Simulation summary

r²SCAN gives Ag4C4N4Te3S in Pm a density of 4.016 g/cm³, a mean distance to the nearest neighbour of 1.623 Å, a lattice constant a of 7.508 Å, a lattice constant b of 4.575 Å, a lattice constant c of 11.44 Å and a β of the conventional cell of 91.24 °.
PBEsol predicts that the (101) surface plane of Mg2TiAu3 in P4/mmm (12.1 Å film) has a work function of 4.05 eV.
PBEsol predicts that Pt3Ni5 in Cmmm has a density of states within about 0.4 eV of the Fermi level of 1.510 states/eV per atom, a spin polarisation near the Fermi level of -42.69 % and a largest spin moment on one atom of 0.700 μB.
PET-OMAD-S+D3(BJ) (machine-learned potential) predicts that AgAl4InSe8 in P-42m has an energy of formation of -0.62 eV per atom.
PBEsol gives the (001) surface plane of MgTi4N5 in Immm (7.5 Å film) a density of states within about 0.2 eV of the Fermi level of 0.576 states/eV per atom.
HSE06 gives a tin-on-aluminum substitution (Sn_Al) in AgCdAlTe3 in Cm (1 in 6) (remark: doubtful: a missing or small moment may come from starting with too little spin, or none) a calculated gap between filled and empty levels of 0.000 eV.
r²SCAN+SOC gives TaRh3 in R-3m an energy of formation of -0.63 eV per atom.
PBEsol predicts that Ni8Sb in I4/mmm has an energy of formation of -0.05 eV per atom.
LDA gives an antimony-on-sulfur substitution (Sb_S) (site 5 of 5) in Mg3Zn5S5Te3 in P3m1 (1 in 15) (remark: doubtful: the moment doesn't fit the electron count, so bands are partly filled on this k-mesh) a calculated widest gap near the Fermi level of 0.573 eV and a calculated gap between filled and empty levels of 0.000 eV.
AM05 predicts that Y3IrNi2Al3 in P-62m has a volume of 18.1 Å³ per atom.
HSE06 predicts that an iron-on-nickel substitution (Fe_Ni) in Pt3Ni2CuAl6 in P2/m (1 in 4) (remark: doubtful) has a net spin moment of the cell of 2.14 μB.
LDA gives a vanadium-on-niobium substitution (14-fold site) in Nb6CP2 in C2/m (1 in 18) (remark: doubtful: it includes the strain energy of another functional's geometry) a substitution energy of 0.55 eV.
r²SCAN predicts that a rhodium-on-copper substitution (Rh_Cu) in triclinic CuWO4 in P-1 (1 in 4) (remark: not the ground state; doubtful) has a substitution energy of 0.24 eV.
MACE-MPA-0 (machine-learned potential) gives neutral gallium on the aluminum site (Ga_Al) (site 2 of 3) in ScGa4Al3N8 in Cm (32-atom cell, from the pure elements) a defect formation energy of 1.85 eV.
MACE-MPA-0 (machine-learned potential) gives a zinc-on-aluminum substitution (Zn_Al) in Fe2CoAl in Pmmm (1 in 8) a substitution energy of 1.17 eV.
LDA predicts that a neutral Pt interstitial in Ir2Pt6GeSi7 in Pm (32-atom cell) has a density of states within about 0.4 eV of the Fermi level of 0.214 states/eV per atom.
PBEsol+DMFT predicts that a neutral Pd vacancy (next to 4 Nb and 8 Pd) in NbPd6Zn in P4/mmm (32-atom cell) has a largest lasting moment of a d shell in the paramagnet of 0.055 μB and a largest instantaneous moment of a d shell of 1.738 μB.
HSE06 predicts that the (100) surface plane of SrNiGa3 in I4mm (4.3 Å film) (remark: doubtful: it includes the strain energy of another functional's geometry) has a surface energy of 0.97 J/m².
LDA gives a tin-on-silicon substitution (Sn_Si) in wurtz-stannite Cu2CdSiSe4 (1 in 4) a calculated gap between filled and empty levels of 0.070 eV.
r²SCAN predicts that Rb4Sn2Te9I in P1 (far pair) has a calculated widest gap near the Fermi level of 0.532 eV and a calculated gap between filled and empty levels of 0.532 eV.
PBEsol predicts that the (001) surface of Pd5S2 in C2/c (8.0 Å film) has a calculated band gap of 0.00 eV.
r²SCAN predicts that ZrPd2Sb in P63/mmc has a density of states within about 0.4 eV of the Fermi level of 0.515 states/eV per atom.
DD-r²SCANH gives a neutral fluorine vacancy (V_F) (site 1 of 2) in Li2MgCoF6 in R3 (40-atom cell) a net spin moment of the cell of 11 μB and a largest spin moment on one atom of 2.787 μB.
GAM predicts that a scandium-on-iridium substitution (Sc_Ir) in Mo3Ir in Pm-3n (1 in 8) has a density of states within about 0.4 eV of the Fermi level of 1.053 states/eV per atom.
MACE-MPA-0 (machine-learned potential) predicts that Au2PdSn in I-4m2 has a bulk modulus of 109 GPa.
r²SCAN predicts that the (11-20) surface plane of Co3Pd2Ni3 in R3m (3.8 Å film) has a surface energy of 2.07 J/m².
r²SCAN predicts that RuCo2Ni3Al6 in Pmm2 has a density of states within about 0.4 eV of the Fermi level of 0.337 states/eV per atom and a spin polarisation near the Fermi level of 14.94 %.
PET-MAD-S 1.6+D3(BJ) (machine-learned potential) predicts that Sr2OPo in P4/nmm has a shear modulus (Hill average) of 22.33 GPa, a Young's modulus (Hill average) of 58.19 GPa, an elastic constant C11 of 83.36 GPa, an elastic constant C12 of 58.94 GPa, an elastic constant C13 of 17.95 GPa and an elastic constant C33 of 90.58 GPa.
r²SCAN gives Ta5Rh in Cmmm a lattice constant a of 3.274 Å, a lattice constant b of 13.63 Å and a lattice constant c of 4.615 Å.
rev-vdW-DF2 predicts that Sr2Ag2Ge in C2/c has a density of states within about 0.2 eV of the Fermi level of 0.254 states/eV per atom.
r²SCAN predicts that an atomically thin sheet of Bi2Te3-type In2Te3 in R-3m (3 layers) has a work function of 5.51 eV.
PBEsol predicts that CaCO3-IIIb in P-1 has a calculated smallest direct gap of 4.968 eV.